DFT results

1. AlB2-type TaB2, uniaxial ε_[11-20] = +3.6%, ε_⊥ = 0: PBEsol DOS within ~0.2 eV of E_F 0.340 states/eV per atom, Fermi-surface average of v_F 8.477 10⁵ m/s, total energy per atom referenced to zero strain 20.59 meV atom⁻¹, uniaxial stress (tension positive) 19.32 GPa
2. Pt2PdPbO6 (Cmmm, no. 65): MACE-MPA-0 (machine-learned potential) lowest ω_opt(Γ) (< 0 if imaginary) 63.78 cm-1